Calculated properties

Task: estimate the HSEsol result for Na₄TiSe₄ [No. 114].
Answer: formation energy -1.3 eV/atom

Q: What does HSE06+D3 give for ZnBrCl [No. 36]?
A: The volume is 27 Å³/atom.

Task: estimate the r2SCAN result for BiOsO4 [P2/c].
Answer: largest atomic moment 1.09 μB and magnetisation 0.00 T

Task: estimate the r2SCAN result for BaV2O6 [Fd-3m].
Answer: magnetic moment 0.0 μB/atom

Q: What does r2SCAN give for O3-type potassium chromite?
A: The largest atomic moment is 2.44 μB, the magnetisation is 0.00 T and the lead of parallel spins over the best other order is -11.3 meV per magnetic atom.

Task: estimate the the RPA on the volume (on PBEsol's orbitals) result for SrHgCdF₆ [No. 174].
Answer: volume by the RPA 12.94 Å³ per atom

Task: estimate the rev-vdW-DF2 result for Sr2SbI3 [C2/m].
Answer: calculated band gap 0.8 eV

Q: What does PBE give for CaY₂H₆ [No. 71]?
A: The formation energy is -0.6 eV/atom.